Simulation summary

Crystal	Functional	Adatom–Zn bond length (shortest) at the most stable site [Å]	Vertical adatom height in the most favourable adsorption site, referenced to the clean surface's outermost atom [Å]	Bader charge in the most favourable adsorption site [e]	Absolute Hirshfeld spin moment of the adatom at its most stable site [μ_B]
single Zr adatom on the Zn(0001) surface	r2SCAN+rVV10	2.52	1.80	1.06	0.00